First-principles data

α-Al2O3 (space group R-3c), La on Al's site next to La on Al's site, charge -1, spin 1/2, about C1 symmetry, nucleus: Al with 6 O at 1.79 to 2.08 Å, 2.98 Å from the atom with the most spin by PBEsol on HSE06 geometries (remark: the isotropic part lacks core polarization) → isotropic hyperfine parameter a for ²⁷Al 54.9 MHz, ²⁷Al anisotropic hyperfine constant b (A∥ = a + 2b) 2.88 MHz
aluminum nitride, boron-hydrogen pair (B_Al–H_i), charge 0, spin 1/2, about Cs symmetry, nucleus: Al with 4 N at 1.89 to 1.96 Å, 3.28 Å from the atom with the most spin by HSE06 (remark: this charge is never the stable one; the isotropic part lacks core polarization) → isotropic hyperfine parameter a for ²⁷Al 69.3 MHz, ²⁷Al anisotropic hyperfine constant b (A∥ = a + 2b) 3.29 MHz